| Compound | Case | Method | Remark | Result |
|---|---|---|---|---|
| hydroxylated hexagonal La2O3(0001) (rearranged, surface OH) with 6.7 HCl/nm² adsorbed | reaction HCl(g) → HCl(surface, split or whole), 1.20 nm² supercell | rev-vdW-DF2//r2SCAN+rVV10 | not checked against measurements; a rebuilt layer, which a real surface needn't reach | mean differential reaction energy over the range from zero to this coverage -1.80 eV; mean energy of reaction for raising the coverage from 5.0 per nm² to this value -1.94 eV |
| Si(001)-(2×1):H surface, apart from the reacting sites | reaction Ge2H6(g) → Ge2H5* + H* (dissociative adsorption) at neighbouring atoms of two dimers in one row (bare Si and bare Si), 2.36 nm² supercell | RPBE//r2SCAN+rVV10 | not checked against measurements | adsorption energy prior to reaction, negative for binding 0.33 eV; product energy referenced to the separated reactants -2.16 eV |
| β-Si3N4(0001) with 6.0 NH2/nm² and 6.0 NH/nm² | band of the Si-N stretch of NH2 bonded to Si (mixed with the motion of the slab's own bonds; 2 modes per cell) at the reacting site after the step N-H* + MoCl5 → N-MoCl4* + HCl, 1.5 nm² surface cell | rev-vdW-DF2 | not checked against measurements; the product may have lower forms | surface-normal component of the infrared intensity per cell 16 km/mol |
| a-InGaZnO4 at a low density of 5.53 g/cm³ | Ga atom (with a share of the trapped electrons; neighbours O at 1.87, 1.92 and 1.93 Å; nearest metal Zn at 2.34 Å; 3.14 Å from the defect) at interstitial H (charge -1; as a hydroxyl; nearest metals In at 2.5 Å, Ga at 2.6 Å, In at 2.8 Å, In at 2.8 Å and Zn at 2.9 Å) | DFT-r2SCAN | not checked against measurements; a learned potential made the glass; it may ionize in a larger cell; metals trap two of the electrons, and in HSE06 such forms are almost never as stable as charge +1; without the cell's charged background, about 0.2 eV higher per unit of positive charge; with the core hole its sign may differ | initial-state Ga 1s core-level shift (CLS) from the mean Ga binding energy in the defect-free film -0.23 eV; initial-state contribution to the Ga 1s binding energy shift, referenced to the same atom with no defect present -0.40 eV |